Crystal; System; Theory; Remark; Ea from the adsorbed state [eV]; ΔETS with reactants at infinite separation as reference [eV]
α-cristobalite SiO2(101) with 4.9 single silanols per nm²; "reaction O-WCl4* + N2H4 → O-WCl3(NHNH2)* + HCl (co-reactant's ligand exchange; following O-H* + WCl5 → O-WCl4* + HCl; the grafted W is bonded to one O and one OH of the surface), 1.63 nm² cell"; r2SCAN+rVV10; "this method missed its lab check on barriers; the saddle may be that of another motion"; 1.33; -0.48